DFT results

Crystal	Case	Theory	Remark	two-body interaction energy at 2 Å separation [eV]	two-body interaction energy at 2.2 Å separation [eV]
an isolated pair of neutral Sc and As atoms	lowest electronic state found, relative to the separate atoms	scalar-relativistic LDA	not checked against measurements	-3.296	-4.053